First-principles data

reactant complex of the gas-phase abstraction Ir(EtCp)(cod) + OH → Ir(cyclo[CH2CH2CHCHCH2CHCHCH])(EtCp) + H2O, doublet; cod: 1,5-cyclooctadiene / ωB97M-V//ωB97X-D3(BJ) (remark: not checked against measurements) / enthalpy relative to the separated reactants at 298 K: -55.8 kJ mol⁻¹
the reactant complex of the gas-phase ligand exchange Al(CH3)2Cl + Al(CH3)2Cl → Al(CH3)Cl2 + Al(CH3)3, singlet / PBE0-D3(BJ)//ωB97X-D3(BJ) (remark: not checked against measurements) / enthalpy relative to the separated reactants at 298 K: -132.4 kJ mol⁻¹
reactant complex of the gas-phase reaction Ru(EtCp)(dmpd) + Si(OH)(NH2)3 → Ru(OSi(NH2)3)(EtCp) + Hdmpd, singlet; second reactant: a molecular model of a silanol on nitride; surface modeled: silicon nitride; Hdmpd: 2,4-dimethyl-1,3-pentadiene, dmpd: 2,4-dimethylpentadienyl / PBE0-D3(BJ)//ωB97X-D3(BJ) (remark: not checked against measurements) / enthalpy relative to the separated reactants at 298 K: -36.7 kJ mol⁻¹
gas-phase complex formed between IrF6 and HN(CH3)2 before protolysis releases HF and leaves Ir(N(CH3)2)F5, spin multiplicity 4 / r2SCAN-D4//ωB97X-D3(BJ) (remark: not checked against measurements; strong spin-orbit coupling is left out) / enthalpy relative to the separated reactants at 298 K: -107.8 kJ mol⁻¹
reactant-complex minimum on the gas-phase potential energy surface for Al(CH3)3 + Si(NH2)(OSiH3)3 → Al(NHSi(OSiH3)3)(CH3)2 + CH4, singlet; second reactant: a molecular model of an amino group on oxide; surface modeled: silicon oxynitride / PW6B95-D3(BJ)//ωB97X-D3(BJ) (remark: not checked against measurements) / enthalpy relative to the separated reactants at 298 K: -93.7 kJ mol⁻¹
post-reactive complex for MoO2I2 + Si2H6 → MoO2(SiH3)I + SiH3I (silylation, gas phase), singlet state / ωB97M-V//ωB97X-D3(BJ) (remark: not checked against measurements) / enthalpy relative to the separated reactants at 298 K: 21.8 kJ mol⁻¹
encounter complex for gas-phase conversion of RhCl(PF3)2 and SiH2Cl2 into RhH(PF3)2 and SiHCl3 by ligand exchange, singlet state / r2SCAN-D4//ωB97X-D3(BJ) (remark: not checked against measurements) / enthalpy relative to the separated reactants at 298 K: -88.7 kJ mol⁻¹
the product complex of the gas-phase protolysis RuF5 + N2H4 → Ru(NH2NH)F4 + HF, quartet / ωB97M-V//ωB97X-D3(BJ) (remark: not checked against measurements; spin-contaminated) / enthalpy relative to the separated reactants at 298 K: -211.1 kJ mol⁻¹
intermediate of the gas-phase ligand exchange Ir(acac)(cod) + Si2H6 → IrH(cod) + CH3C(O)CHC(CH3)OSiH2SiH3, singlet, whose only reacting bonds are the old Ir-O and the new Ir-H; acac: acetylacetonate, cod: 1,5-cyclooctadiene / ωB97M-V//ωB97X-D3(BJ) (remark: not checked against measurements) / enthalpy relative to the separated reactants at 298 K: -57.9 kJ mol⁻¹
reactant complex for gas-phase abstraction from MoO2F2 by SiH3 to give MoO2F and SiH3F, calculated as a doublet / PBE0-D3(BJ)//ωB97X-D3(BJ) (remark: not checked against measurements) / enthalpy relative to the separated reactants at 298 K: -20.9 kJ mol⁻¹
the reactant complex of the gas-phase oxidative addition Mo(CH2CHCH2)Cp(CO) + HCl → MoH(CH2CHCH2)CpCl(CO), singlet / PW6B95-D3(BJ)//ωB97X-D3(BJ) (remark: not checked against measurements) / enthalpy relative to the separated reactants at 298 K: -53.4 kJ mol⁻¹
product complex of the gas-phase protolysis Al(N(CH3)2)3 + CH3OH → Al(N(CH3)2)2(CH3O) + HN(CH3)2, singlet state / PW6B95-D3(BJ)//ωB97X-D3(BJ) (remark: not checked against measurements) / enthalpy relative to the separated reactants at 298 K: -164.4 kJ mol⁻¹
prereaction complex for gas-phase formation of Sn(CH3O)Cl and HCl from SnCl2 and CH3OH by protonolysis, singlet state / PBE0-D3(BJ)//ωB97X-D3(BJ) (remark: not checked against measurements) / enthalpy relative to the separated reactants at 298 K: -70.5 kJ mol⁻¹
product complex of the gas-phase protolysis Ir(Me-amd)(CO)2 + N2H4 → Ir(NH2NH)(CO)2 + HMe-amd, singlet; HMe-amd: N,N'-dimethylacetamidine, Me-amd: N,N'-dimethylacetamidinate / PBE0-D3(BJ)//ωB97X-D3(BJ) (remark: not checked against measurements) / enthalpy relative to the separated reactants at 298 K: -25.7 kJ mol⁻¹
the reactant complex of the gas-phase oxidative addition Ir(acac)(CO) + H2O → IrH(acac)(OH)(CO), singlet; acac: acetylacetonate / ωB97M-V//ωB97X-D3(BJ) (remark: not checked against measurements) / enthalpy relative to the separated reactants at 298 K: -123.9 kJ mol⁻¹
reactant complex for gas-phase abstraction from ZrF4 by SiH3 to give ZrF3 and SiH3F, calculated as a doublet / ωB97M-V//ωB97X-D3(BJ) (remark: not checked against measurements) / enthalpy relative to the separated reactants at 298 K: -8.8 kJ mol⁻¹
product complex of the gas-phase reaction Hf(CH3O)(MeCp)2(CH3) + Si(OH)(NH2)3 → Hf(OSi(NH2)3)(CH3O)(MeCp)(CH3) + MeCpH, singlet; second reactant: a molecular model of a silanol on nitride; surface modeled: silicon nitride; MeCpH: 1-methylcyclopentadiene / r2SCAN-D4//ωB97X-D3(BJ) (remark: not checked against measurements) / enthalpy relative to the separated reactants at 298 K: -56.1 kJ mol⁻¹
prereaction complex for gas-phase formation of Rh(NH2NH)(CO)2 and HCl from RhCl(CO)2 and N2H4 by protonolysis, singlet state / r2SCAN-D4//ωB97X-D3(BJ) (remark: not checked against measurements) / enthalpy relative to the separated reactants at 298 K: -162.0 kJ mol⁻¹
the reactant complex of the gas-phase protolysis NbBr5 + CH3OH → Nb(CH3O)Br4 + HBr, singlet / PW6B95-D3(BJ)//ωB97X-D3(BJ) (remark: not checked against measurements) / enthalpy relative to the separated reactants at 298 K: -72.9 kJ mol⁻¹
encounter complex for gas-phase conversion of SiHCl3 and AlI3 into SiHCl2I and AlClI2 by ligand exchange, singlet state / PW6B95-D3(BJ)//ωB97X-D3(BJ) (remark: not checked against measurements) / enthalpy relative to the separated reactants at 298 K: -32.6 kJ mol⁻¹
the reactant complex of the gas-phase oxidative addition Ru(dmbd)(CO)2 + SiH2Cl2 → Ru(SiH2Cl)(dmbd)Cl(CO)2, singlet; dmbd: 2,3-dimethylbutadiene / r2SCAN-D4//ωB97X-D3(BJ) (remark: not checked against measurements) / enthalpy relative to the separated reactants at 298 K: -121.8 kJ mol⁻¹
reactant complex of the gas-phase reaction Si(CH3)3(NHSi(CH3)3) + SiH3OH → Si(CH3)3(OSiH3) + Si(CH3)3(NH2), singlet; second reactant: a molecular model of a lone silanol, in its smallest model; surface modeled: silica / PW6B95-D3(BJ)//ωB97X-D3(BJ) (remark: not checked against measurements) / enthalpy relative to the separated reactants at 298 K: -28.8 kJ mol⁻¹
product complex for the gas-phase ligand-exchange reaction Rh(CH2CHCH2)3 + SiH(CH3)3 → RhH(CH2CHCH2)2 + Si(CH2CHCH2)(CH3)3, singlet state / r2SCAN-D4//ωB97X-D3(BJ) (remark: not checked against measurements) / enthalpy relative to the separated reactants at 298 K: -23.6 kJ mol⁻¹
initial complex formed between W(CO)5 and Si2H6 in the gas phase before the oxidative-addition step that yields W(SiH3)2(CO)5, singlet state / PW6B95-D3(BJ)//ωB97X-D3(BJ) (remark: not checked against measurements) / enthalpy relative to the separated reactants at 298 K: -97.5 kJ mol⁻¹
product complex of the gas-phase reaction Si(CH3)3(NHSi(CH3)3) + HOSiH2OSiH2OH → Si(CH3)3(OSiH2OSiH2OH) + Si(CH3)3(NH2), singlet; path: proton relay through the neighboring OH; second reactant: a molecular model of a pair of neighbouring silanols; surface modeled: silica / PBE0-D3(BJ)//ωB97X-D3(BJ) (remark: not checked against measurements) / enthalpy relative to the separated reactants at 298 K: -106.2 kJ mol⁻¹
product complex for SiCl3(CH2CH2CH3) + Si(NH2)4 → SiCl2(NH2)(CH2CH2CH3) + SiCl(NH2)3 in the gas phase, singlet; second reactant: a molecular model of an amino group; surface modeled: silicon nitride / ωB97M-V//ωB97X-D3(BJ) (remark: not checked against measurements) / enthalpy relative to the separated reactants at 298 K: -43.6 kJ mol⁻¹
the reactant complex of the gas-phase protolysis AlCl3 + CH3OH → Al(CH3O)Cl2 + HCl, singlet / r2SCAN-D4//ωB97X-D3(BJ) (remark: not checked against measurements) / enthalpy relative to the separated reactants at 298 K: -131.7 kJ mol⁻¹
the product complex of the gas-phase reaction Ru(EtCp)2 + Si(NH2)4 → Ru(NHSi(NH2)3)(EtCp) + EtCpH, singlet; second reactant: a molecular model of an amino group; surface modeled: silicon nitride; EtCpH: 1-ethylcyclopentadiene / PBE0-D3(BJ)//ωB97X-D3(BJ) (remark: not checked against measurements) / enthalpy relative to the separated reactants at 298 K: 150.5 kJ mol⁻¹
intermediate in the gas-phase ligand-exchange reaction YCl3 + AlH3 → YHCl2 + AlH2Cl, singlet, both breaking and forming bonds present / ωB97M-V//ωB97X-D3(BJ) (remark: not checked against measurements) / enthalpy relative to the separated reactants at 298 K: -146.1 kJ mol⁻¹
reactant-complex minimum on the gas-phase potential energy surface for MoOF4 + cyclo[OSiH2OSiH2OSiH2OSiH2] → MoO(OSiH2OSiH2OSiH2OSiH2F)F3, singlet; second reactant: a molecular model of a siloxane ring of four Si; surface modeled: silica / PW6B95-D3(BJ)//ωB97X-D3(BJ) (remark: not checked against measurements) / enthalpy relative to the separated reactants at 298 K: -60.3 kJ mol⁻¹
an intermediate of the gas-phase silylation Rh(C2H4)2(acac) + Si2H6 → Rh(C2H4)2(SiH3) + SiH3OC(CH3)(CHC(CH3)(O)), singlet, whose only reacting bonds are the old Rh-O and the new Rh-Si; acac: acetylacetonate / r2SCAN-D4//ωB97X-D3(BJ) (remark: not checked against measurements) / enthalpy relative to the separated reactants at 298 K: -51.2 kJ mol⁻¹
the reactant complex of the gas-phase reaction Ru(cymene) + Si(OH)(NH2)3 → RuH(OSi(NH2)3)(cymene), triplet; second reactant: a molecular model of a silanol on nitride; surface modeled: silicon nitride; cymene: p-cymene / PBE0-D3(BJ)//ωB97X-D3(BJ) (ωB97X-V for some structures) (remark: not checked against measurements) / enthalpy relative to the separated reactants at 298 K: -119.0 kJ mol⁻¹